Computed values

According to a learned potential, on a structure that the potential relaxed and DFT didn't, Zn2PNH2 (space group Cm) has a volume of the MLFF-optimized structure without DFT optimization of 12.90 Å3/atom, an E_f (MLIP energy and geometry, not DFT-relaxed) of -0.227 eV atom⁻¹ and a MLIP energy above competing phases (MLIP-relaxed structure, no DFT relaxation) of 61 meV atom⁻¹.

According to HSE06, TlHg2AuO4 (space group I4/m) has a calculated E_gap of 2.5 eV.

According to PBE, CrBeB (space group P-62m) has a calculated E_gap of 0.0 eV.

At the HSE06 level, LuOCl (space group Pmmn) shows a magnetization M of 0.0 Bohr magnetons per atom.

At the HSE06 level, Rb2Pb2Se3 (space group R3) shows a calculated E_gap of 2.2 eV.

At the r2SCAN level, Th13Co8Au6Pb13 (space group R3) shows a calculated E_gap of 0.4 eV.

According to r2SCAN, FeB-type TiSi (space group Pnma) has a shear modulus G of 106 GPa and an elastic modulus (E) of 259 GPa. As measured, it has a Young's modulus of 214.84 GPa.

At the r2SCAN level, Na2CuFe2O6 (space group C2) shows a density of 4.37 g/cc, an energy above the lowest-energy combination of other phases of 44 meV atom⁻¹ and an E_coh of 4.38 eV atom⁻¹.

At the r2SCAN level, BaLa4PtSi4 (space group Cmcm) shows a magnetization M of 0.1 Bohr magnetons per atom.

According to r²SCAN+U+rVV10, CrTa2O6 (space group P21/c) has a formation energy per atom of -2.9 eV atom⁻¹.

At the r2SCAN level, WMo2Si6 (space group C222) shows a formation energy per atom of -0.4 eV atom⁻¹.

According to r²SCAN+U, Li3FePdO5 (space group C2/m) has a density of 4.78 g/cc and an energy above the lowest-energy combination of other phases of 51 meV atom⁻¹.